r2SCAN gives a Ga atom (bonded to 5 O; 2.67 Å from the defect) at interstitial H (charge -1; as H on metal; nearest metals Zn at 1.7 Å, Zn at 1.9 Å, Zn at 2.1 Å, Ga at 2.7 Å and Zn at 2.7 Å) in amorphous InGaZnO4 of low density (5.53 g/cm³) (remark: such values missed their lab check; a learned potential made the glass; usually not the lowest form at this charge) a C_Q(⁷¹Ga) of -7.8 MHz and a quadrupolar asymmetry parameter ηQ of 0.83.
r²SCAN+rVV10 predicts that the reaction SiF4(g) → SiF3* + F* (dissociative adsorption) at the two atoms of one dimer (bare Si and bare Si) on silicon (001)-2x1 passivated with chlorine except at the sites involved (periodic cell with a 2.36 nm² cross section) has a length of the new Si-Si bond in the product of 2.33 Å and a product bond length r(F–Si) for the newly formed bond of 1.60 Å.
RPBE-D3//r²SCAN+rVV10 gives TiCl4 adsorbate on dimerized Si0.5Ge0.5(100), 2×1 reconstruction, every dimer atom carrying exactly one Cl (molecularly adsorbed at 0.82 per nm²) (remark: not checked against measurements; one random arrangement of the alloy) an adsorption energy (negative if bound) of -0.28 eV.
r2SCAN predicts that Si at the coincidence interface of Cu(111) with Si-terminated 3C-SiC(111) (most compressed Cu site, solute density 1/0.72 nm⁻², coincidence cell 13:9, twist 13.9°, ε(SiC) = -1.4%, -1.4%) (remark: not checked against measurements; an idealized interface, with no sites tried inside the SiC) has an E_seg relative to a substitutional site in bulk Cu (negative if bound) of -0.02 eV.
r2SCAN predicts that a Zn atom (bonded to 4 O; 3.83 Å from the defect) at interstitial H (charge +1; as a hydroxyl; nearest metals Zn at 2.5 Å, Zn at 2.6 Å, In at 2.7 Å, In at 3.0 Å and Zn at 3.3 Å) in amorphous In-Ga-Zn-O (In:Ga:Zn = 5:1:6) (remark: such values missed their lab check; a learned potential made the glass) has a C_Q(⁶⁷Zn) of -23.7 MHz and a quadrupolar asymmetry parameter ηQ of 0.23.
transition-state theory on r²SCAN+rVV10 predicts that one H2O molecule in amorphous carbon-doped silicon oxide (SiCOH) with a methyl/Si molar ratio of one third (represented by Si30C10O55H30) (at the bottleneck of one simulation cell, centered 1.86 Å from the nearest atom of the unperturbed glass, shortest guest–host contact H···O 1.91 Å) (remark: not checked against measurements; the glass is a bond-switching model; may hold only below about 10^4 Pa; uncertain by an order of magnitude or more; a real film may be far more permeable) has a decadic logarithm of the gas permeability coefficient in mol·m⁻¹·s⁻¹·Pa⁻¹ for that cell at infinite dilution and 25 °C of -12.1.
ωB97M-V//ωB97X-D3(BJ) gives the gas-phase dissociative electron attachment e⁻ + BH(NEtMe) → B(NEtMe) + H⁻ (remark: not checked against measurements) a thermochemical onset at 0 K of 2.09 eV.
r²SCAN + T-matrix and Boltzmann transport predicts that Si substituting for Al (Si_Al) in zinc-blende AlAs [F-43m] (charge state +1, free-carrier scattering neglected, defect concentration 1 × 10²⁰ cm⁻³) (remark: this method missed its lab check on dopants that give free carriers; the defect's scattering is probably a little low) has a relative decrease in lattice thermal conductivity κL at 300 K of 25 % and an added lattice thermal resistivity Δ(1/κL) at 300 K of 3.3 m K/kW.
r²SCAN+rVV10//rev-vdW-DF2 gives the reaction Al(CH3CH(CH2)CH3)I2* → AlI2* + CH3CH(CH2)CH3* on Al-terminated γ-TiAl(110) (remark: the same calculation in rev-vdW-DF2 missed its lab check; only an estimate, as no saddle converged; the slab's lower magnetic state isn't used) an activation energy from the adsorbed reactant of 0.24 eV and an apparent activation energy relative to the gas-phase reactant of -1.84 eV.
r²SCAN molecular dynamics gives the recoil ejection of Al from the surface of pristine Al(100) (primary knock-on atom: outermost Al with 8 Al–Al bonds to the surface, 4.473 eV along the outward normal, 1.27 nm² simulation cell, 0 K, one trajectory) a ΔE_pot(t = 83.69 fs) of 3.43 eV and a ΔE_pot(t = 105.64 fs) of 3.80 eV.
harmonic transition-state theory on r²SCAN+rVV10//rev-vdW-DF2 predicts that the reaction cyclo[CCCCHCHCH]* → CCHCHCHCC* on Si-terminated tetragonal WSi2(112) (remark: the same calculation in rev-vdW-DF2 missed its lab check on barriers; the barrier may be too low, as DFT didn't follow the whole path) has a log10 of the rate constant of the forward reaction in s⁻¹ at 200 °C of -18.4, a log10 of the rate constant of the forward reaction in s⁻¹ at 300 °C of -12.8, a log10 of the rate constant of the forward reaction in s⁻¹ at 400 °C of -8.8 and a log10 of the reverse rate coefficient in s⁻¹ at 300 °C of -5.8.
LAK + Landauer transport predicts that the Σ29 (520)[001] symmetric tilt grain boundary in bcc W (remark: the same calculation in r2SCAN missed its lab check) has an area-normalized resistance of 1.72 fΩ m², a 1 − T̄ (T̄ = mean electron transmission probability) of 56.6 % and an area-normalized Landauer conductance of 0.3296 ×10¹⁵ S/m².
r²SCAN+rVV10 predicts that a C atom (in C12H13Ru; bonded to H, 2 C and Ru; C-C 1.42 to 1.46 Å, C-Ru 2.39 Å; one of 6 alike) of reacted (benzene)(1,3-cyclohexadiene)ruthenium (split into C12H13Ru (on Ru) and H (on Ru)) on bare Ru(0001) surface (at a coverage of 0.99/nm²) (remark: other products may be lower) has a C-H bond distance of 1.09 Å and a height relative to the topmost heavy atom of the surface before adsorption of 2.8 Å.
RPBE on rescaled rev-vdW-DF2 geometries gives near-surface H diffusion into the Si-terminated CoSi2(111) slab (10.1 hydrogen adatoms per square nanometer (5 per cell), all left on the surface but the most weakly bound, which moves from its best surface site to its best buried site no deeper than 2.58 Å) (remark: not checked against measurements; the thin clean slab is slightly more stable with its upper planes slid; the saddle leads to a state with another adatom moved) an overall energy barrier without zero-point correction of 1.75 eV.
HSE06 gives the Hf vacancy (V_Hf) in monoclinic HfO2 (charge -1, spin 1/2, about C1 symmetry, nucleus: Hf with 7 O at 1.91 to 2.73 Å, 2.73 Å from the atom with the most spin) (remark: the state is in doubt; the isotropic part lacks core polarization) a ¹⁷⁷Hf principal hyperfine coupling constant (smallest in magnitude) of -3.81 MHz, a ¹⁷⁷Hf principal hyperfine coupling constant (middle by magnitude) of -3.97 MHz and a ¹⁷⁷Hf principal hyperfine coupling constant (largest in magnitude) of -4.46 MHz.
PBEsol predicts that the band of the Zr-O stretch of OH bonded to Zr (3 modes per cell) on hydroxylated monoclinic ZrO2(-111), with 2.3 terminal OH, 2.3 bridging OH and 2.3 H2O per nm² (1.3 nm² cell) has an average bond length for the stretching mode of 2.123 Å.